crystal  symmetry  case  theory  remark  result
a free-standing (100) film of 6 cation layers cut from antipolar orthorhombic (Pbca) HfO2  -  indexed on a 10.0 × 5.2 × 5.0 Å cell, with 4 H2O taken up on each face per 26 Å² cell  LDA on r²SCAN+rVV10 geometries  the same calculation in r2SCAN+rVV10 missed its lab check  surface energy (mean of both faces, relative to the crystal and free H2O at 0 K) -1.81 J/m2; energy of adsorption on the initially bare film, per H2O (negative when energetically favoured) -1.633 eV
a free-standing (111) film of 5 cation layers cut from non-polar orthorhombic (Pbcn) ZrO2  -  indexed on a 5.0 × 5.6 × 5.2 Å cell, with 4 H2O taken up on each face per 48 Å² cell  r²SCAN+rVV10  this method missed its lab check; the Pbcn crystal isn't quite a minimum  surface energy (mean of both faces, relative to the crystal and free H2O at 0 K) -0.30 J/m2; energy of adsorption on the initially bare film, per H2O (negative when energetically favoured) -1.380 eV
free-standing (001) slab of polar orthorhombic (Pca21) Hf0.5Zr0.5O2 with 12 cation layers  -  polar along c, Hf and Zr ordered in alternate layers, positive face with 2 adsorbed H2O minus 1 H⁺, negative face with 2 adsorbed H2O plus 1 H⁺, all per 26 Å²  PBEsol on r²SCAN+rVV10 geometries  not checked against measurements  surface energy (mean of both faces, relative to the crystal and free H2O at 0 K) -0.29 J/m2; excess energy over the bulk monoclinic (P21/c) polymorph and free H2O molecules at 0 K 16.1 meV per cation; parent bulk phase energy with the monoclinic (P21/c) bulk set to zero 55.8 meV per cation
unsupported slab model of β-Ga2O3(-201) built from 8 cation layers of the C2/m crystal  -  clean slab, indexed to a 12.2 × 3.0 × 5.8 Å bulk cell  r²SCAN on r²SCAN+rVV10 geometries  not checked against measurements  surface energy (mean of both faces) 1.08 J/m2; energy relative to the bulk β (C2/m) phase 189.8 meV per cation; magnitude of the vacuum-level offset between the two faces 0.00 eV
scandium monosilicide(010) slab  Cmcm  outer planes as cut: Sc/Sc/Si/Si at depths of 0.0/2.2/2.8/4.4 Å, axes: 4.0 × 9.9 × 3.7 Å  r²SCAN+rVV10//rev-vdW-DF2  not checked against measurements  surface energy (at mid-range chemical potentials) 2.97 J/m2
nickel monosilicide(201) slab  Pnma  outer planes as cut: Ni/Si/Ni/Ni at depths of 0.0/0.2/0.3/1.1 Å, axes: 5.2 × 3.4 × 5.6 Å  rev-vdW-DF2  not checked against measurements  surface energy (at mid-range chemical potentials) 2.57 J/m2; surface energy (Si-poor limit) 2.51 J/m2; surface energy (Si-rich limit) 2.64 J/m2
PtAl2  Fm-3m  (111) surface, outer planes as cut: Pt/Al/Al/Pt at depths of 0.0/0.9/2.6/3.4 Å  r²SCAN+rVV10//rev-vdW-DF2  not checked against measurements  surface energy (at mid-range chemical potentials) 2.64 J/m2
ZrSi2  Cmcm  (110) surface, outer planes as cut: Zr/Zr/Si/Si at depths of 0.0/0.8/1.3/2.0 Å, axes: 3.7 × 14.8 × 3.7 Å  r²SCAN+rVV10//rev-vdW-DF2  not checked against measurements  surface energy (at mid-range chemical potentials) 2.98 J/m2
niobium trialuminide(110) slab  I4/mmm  outer planes as cut: AlNb/Al2/AlNb/Al2 at depths of 0.0/1.4/2.7/4.1 Å, axes: 3.8 × 3.8 × 8.6 Å  RPBE//rev-vdW-DF2  not checked against measurements  surface energy (at mid-range chemical potentials) 2.37 J/m2
pentamolybdenum trisilicide(110) slab  I4/mcm  outer planes as cut: Mo2Si2/Mo2/Si/Mo2 at depths of 0.0/1.4/2.3/2.4 Å, axes: 9.7 × 9.7 × 4.9 Å  RPBE//rev-vdW-DF2  not checked against measurements  surface energy (at mid-range chemical potentials) 2.28 J/m2
unsupported orthorhombic TiO2(001) film (α-PbO2 type, Pbcn, 3 cation layers)  -  clean slab, indexed to a 4.5 × 5.5 × 4.9 Å bulk cell  HSE06 on r²SCAN+rVV10 geometries  not checked against measurements  surface energy (mean of both faces) 1.31 J/m2; magnitude of the vacuum-level offset between the two faces 0.00 eV
unsupported w-GaN(11-20) film (P6_3mc, 10 cation layers)  -  clean surface  PBEsol on r²SCAN+rVV10 geometries  not checked against measurements  surface energy (mean of both faces) 1.86 J/m2; relative energy (bulk P63mc wurtzite taken as zero) 333.0 meV per cation; magnitude of the vacuum-level offset between the two faces 0.00 eV